Computed values

[HSEsol] Hf4W [I4/m]: N(E) within ~0.2 eV of EF = 0.894 states/eV per atom
[DFT (r2SCAN)] Lu4NO3 [Pm-3m]: N(E) within ~0.2 eV of EF = 0.274 states/eV per atom
[DFT (PBEsol)] Ge5STe4 [R3m] (remark: doubtful: it relaxed to a cell whose proportions differ from the given one's by over 8%): N(E) within ~0.2 eV of EF = 0.110 states/eV per atom
[r²SCAN+SOC] SrYAl4 [F-43m]: N(E) within ~0.2 eV of EF = 0.542 states/eV per atom
[hybrid DFT (HSE06)] Ti2S [P63/mmc]: N(E) within ~0.2 eV of EF = 0.411 states/eV per atom
[DFT (r2SCAN)] WPd2Ag [P4/mmm], -0.75% (001) biaxial strain: N(E) within ~0.2 eV of EF = 0.474 states/eV per atom, mean magnitude of the group velocity on the Fermi surface = 5.671 10⁵ m/s, energy relative to the unstrained structure = 1.879 meV/atom, average in-plane normal stress (+ tensile, − compressive) = -2.139 GPa
[vdW-DF-C09] MgV4AlC2 [P-6m2]: N(E) within ~0.2 eV of EF = 0.594 states/eV per atom
[BEEF-vdW] Y3CuNi2 [P4/mmm]: N(E) within ~0.2 eV of EF = 0.742 states/eV per atom
[DFT (LDA)] MgPtTe [F-43m]: N(E) within ~0.2 eV of EF = 0.161 states/eV per atom, mean magnitude of the group velocity on the Fermi surface = 6.469 10⁵ m/s
[WC] BaMgAg [I4/mmm]: N(E) within ~0.2 eV of EF = 0.736 states/eV per atom
[DFT (r2SCAN)] Pt3In4 [Cmmm]: N(E) within ~0.2 eV of EF = 0.228 states/eV per atom
[DFT (PBEsol)] Sc2TiNbGe2 [P-4m2]: N(E) within ~0.2 eV of EF = 0.879 states/eV per atom, Hill shear modulus = 46.28 GPa, isotropic Young's modulus in the Voigt–Reuss–Hill (VRH) scheme = 122.3 GPa, elastic tensor component C11 = 140.2 GPa, elastic tensor component C12 = 122.2 GPa, elastic tensor component C13 = 67.75 GPa
[hybrid DFT (HSE06)] Ca6PtAg [Amm2], +1.5% strain applied along the [010] axis: N(E) within ~0.2 eV of EF = 0.600 states/eV per atom, energy relative to the unstrained structure = 0.481 meV/atom, uniaxial stress (tension positive) = 0.342 GPa
[DFT (r2SCAN)] TiPd2 [I4/mmm], ε = +3% along [100], all other strain components zero: N(E) within ~0.2 eV of EF = 0.627 states/eV per atom, mean magnitude of the group velocity on the Fermi surface = 3.328 10⁵ m/s, energy relative to the unstrained structure = 6.214 meV/atom, uniaxial stress (tension positive) = 4.709 GPa
[DFT (LDA)] SiS2F5 [C2/m], lattice parameters set to SiSe2F5 values: N(E) within ~0.2 eV of EF = 0.177 states/eV per atom
[DFT (PBEsol)] AlB3P2Bi2 [Cmm2]: N(E) within ~0.2 eV of EF = 0.308 states/eV per atom
[r²SCAN+rVV10] SnTe2 (tin ditelluride) [P63/mmc]: N(E) within ~0.2 eV of EF = 0.495 states/eV per atom
[r²SCAN-L] Hf2CdC [R3m]: N(E) within ~0.2 eV of EF = 0.539 states/eV per atom, mean magnitude of the group velocity on the Fermi surface = 3.825 10⁵ m/s
[DFT (r2SCAN)] fluorite-type platinum dialuminide [Fm-3m], ε = +2.4% along [111], all other strain components zero: N(E) within ~0.2 eV of EF = 0.383 states/eV per atom, mean magnitude of the group velocity on the Fermi surface = 10.24 10⁵ m/s, energy relative to the unstrained structure = 6.434 meV/atom, uniaxial stress (tension positive) = 4.829 GPa
[r²SCAN-L] Mo5IrAl2 [P-4m2]: N(E) within ~0.2 eV of EF = 0.637 states/eV per atom
[AM05] Ta2WVP4 [P-6m2]: N(E) within ~0.2 eV of EF = 0.361 states/eV per atom
[PBEsol+SOC] AgInTe2 (silver indium telluride) [R3m]: N(E) within ~0.2 eV of EF = 0.171 states/eV per atom, mean magnitude of the group velocity on the Fermi surface = 2.955 10⁵ m/s
[vdW-DF-cx] Ga3BN2P2 [P3m1], lattice parameters set to Al3BN2P2 values: N(E) within ~0.2 eV of EF = 0.057 states/eV per atom
[DFT (LDA)] MgNi3S4 [P-43m], +4.5% shear deformation between [001] and [110]: N(E) within ~0.2 eV of EF = 0.800 states/eV per atom, energy relative to the unstrained structure = 2.412 meV/atom, shear stress τ = 1.071 GPa